Computed values

Compound & Symmetry & System & expt. & Theory & Remark & Conduction band minimum below the vacuum level [eV] \\
\hline
chalcopyrite silver indium selenide & - & (110) slab, 10.7-Å-thick slab & - & DFT (PBE) & - & 4.6 \\
ordered In0.5Ga0.5S & R3m & isolated sheet, layer count 2 & - & r2SCAN+rVV10 & doubtful & 4.8 \\
tetragonal lanthanum oxychloride & P4/nmm & (100) slab, 12.4-Å-thick slab & - & HSE06+D3(BJ)-ATM & - & 1.1 \\
HAlO2 & - & neutral O vacancy (4-fold site) in a sheet, 32-atom cell & - & HSE06 hybrid DFT & doubtful & 1.0 \\
ordered Cd0.2Hg0.8S & R3m & (11-20) slab, 4.1-Å-thick slab & - & DFT (PBEsol) & - & 4.2 \\
rock-salt KCl & Fm-3m & (001) surface, 9.3 Å film & KCl (Fm-3m): electron affinity = 0.413 eV & PBE+D3(BJ) & - & 1.2 \\
indium monotelluride (InTe) & I4/mcm & (101) slab, 10.8-Å-thick slab & - & HSEsol & - & 4.2 \\
ordered Zn0.25Cd0.75Se & I-42m & isolated sheet, layer count 5 & - & PBE+D3(BJ) & - & 4.8 \\